Computed values

compound	symmetry	case	theory	remark	result	experimental value
cubic Y3AlN	#221	In atom occupying an Al lattice site (InAl), 1 in 8	HSE06	-	mean density of states in a window of roughly ±0.4 eV centred on E_F 0.338 states/eV per atom	-
tetragonal Pd2Ni2GeSi	#99	-	r2SCAN	-	mean density of states in a window of roughly ±0.4 eV centred on E_F 0.194 states/eV per atom	-
AuCu2InSn4	P-3m1	Pt substituting for Cu, 1 in 8	vdW-DF-cx	-	mean density of states in a window of roughly ±0.4 eV centred on E_F 0.424 states/eV per atom	-
tetragonal LaCu2GaSn (100) surface	#129	8.7 Å film	SevenNet-0 (machine-learned potential)	doubtful: the cells may differ in a second way, such as a distortion that only some of them made, so their differences needn't come from the stated change	surface energy per unit area 0.84 J/m2	-
L12 AgCu3	Pm-3m	(111) surface, 8.6 Å film	HSE06	-	mean density of states in a window of roughly ±0.2 eV centred on E_F 0.130 states/eV per atom	-
rhombohedral Ga2O3	#160	neutral O monovacancy (VO) (site 3 of 3), 35-atom cell	PBEsol	-	calculated maximum bandgap in the neighbourhood of the Fermi energy 1.247 eV; calculated electronic gap between occupied and empty levels 0.876 eV	undoped Ga2O3 (C2/m): band gap 4.8 eV
tetragonal LaAl4	#139	neutral Al monovacancy (VAl) (4-fold site), 25-atom cell, La-rich	r2SCAN	-	defect formation enthalpy ΔH_f 0.14 eV	-
BeZn3Te4	I-42m	Bi substituting for Te, 1 in 16	MACE-MPA-0 (machine-learned potential)	-	substitutional energy 1.64 eV	-
PtAuPdCu3	I4/mmm	-	r2SCAN	-	average volume per atom 13.7 Å^3/atom	-
cubic Rh3Sn7	#229	neutral Rh monovacancy (VRh), 40-atom cell, Sn-rich	r2SCAN	-	defect formation enthalpy ΔH_f 1.40 eV	-
monoclinic Y2Sc2In3N7	#12	neutral Sc monovacancy (VSc), 42-atom cell	r²SCAN+rVV10	doubtful: the moment doesn't fit the electron count, so bands are partly filled on this k-mesh	total magnetic moment per cell 2.195 Bohr magnetons; largest atomic spin magnetic moment 0.332 Bohr magnetons	-
tetragonal ScNbSi	#129	neutral Nb antisite on the Sc site (NbSc), 24-atom cell	BEEF-vdW	doubtful: the average over energy may be far from the value at the Fermi level itself, and can even change the other way	mean density of states in a window of roughly ±0.4 eV centred on E_F 0.739 states/eV per atom	-
Na6CdGe2	C2/m	Al substituting for Cd, 1 in 4	r²SCAN+SOC	doubtful: it includes the strain energy of another functional's geometry	substitutional energy 0.40 eV	-
tetragonal Hf4Ru3Ir	#139	-	PBEsol	without LO-TO splitting	highest-frequency Γ mode without LO–TO splitting 200 cm-1	-
monoclinic Ca2CdI6	#12	2D slab, 2 layers	LDA	-	E_vac − E_CBM 4.25 eV	-
BiO2	Pnna	As substituting for Bi (site 1 of 2), 1 in 16	HSE06	doubtful: it includes the strain energy of another functional's geometry	substitutional energy 0.59 eV	-